Task: estimate the DSH+SOC result for PtRuTiHfSb₂ (Cc, #9) (under uniaxial strain of +0.8% in the [010] direction).
Answer: calculated lowest direct band-gap energy E_dir 1.455 eV

Q: What does SCAN give for GaB₂P₃ (P3m1, #156)?
A: The cell volume per atom is 14.4 Å³/atom.

Q: What does r2SCAN+D3(BJ)-ATM give for CdBa₂TeO₆ (R3̄, #148) (+3.6% (0001) biaxial strain, out-of-plane dimension fixed)?
A: The elastic strain energy is 31.02 meV/atom and the mean in-plane stress σ_∥ (positive = tensile) is 8.664 GPa.

Q: What does TPSS give for hexagonal HfB₂ (+3% [112̄0] uniaxial strain, lateral dimensions fixed)?
A: The calculated E_gap is 0.00 eV.
When unstrained HfB2 (P6/mmm) is measured, the band gap is 0 eV (a metal, no gap).

Task: estimate the SCAN result for Ni₂GeSi (Pmn2₁, #31).
Answer: E_f -0.43 eV atom⁻¹

Task: estimate the WC result for Pb₃S₂Se (I4/mmm, #139).
Answer: CBM effective mass 0.13 m_0

Task: estimate the DFT (PBEsol) result for Ac₄N₂TeSeI₂ (Cm, #8).
Answer: E_f -1.64 eV atom⁻¹

Task: estimate the DFT (PBEsol) result for ZrNbTiN3 (P6322).
Answer: K_0 277 GPa

Q: What does SevenNet-0 (machine-learned potential) give for Al₃N₂P (P3m1, #156)?
A: The lowest zone-center optical phonon frequency (negative if imaginary) is 62.87 cm⁻¹.

Q: What does DFT (PBEsol) give for AgMgAsO₄ (Cmcm, #63)?
A: The cell volume per atom is 12.0 Å³/atom.

Task: estimate the r2SCAN meta-GGA result for Rb2HfF4Cl2 (C2/m).
Answer: E_f -3.22 eV atom⁻¹

Task: estimate the HSE06 hybrid DFT result for Ga4PSb3 (R3m).
Answer: calculated E_gap 0.00 eV

Task: estimate the DFT-LDA result for Al₂GaSb₃ (C222, #21).
Answer: cell volume per atom 28.2 Å³/atom

Q: What does DFT-LDA give for FeRbSe₂ (C2/c, #15) (+0.8% equibiaxial strain in (010))?
A: The calculated E_gap is 0.21 eV.

Task: estimate the r2SCAN+SOC result for GaPdSr (P6̄m2, #187).
Answer: density of states within about 0.2 eV of the Fermi energy 0.637 states/eV per atom

Q: What does HSE06+D3(BJ) give for Sb2Se2Te (R3m) (-2.4% uniaxial strain along [1-100])?
A: The calculated E_gap is 0.41 eV.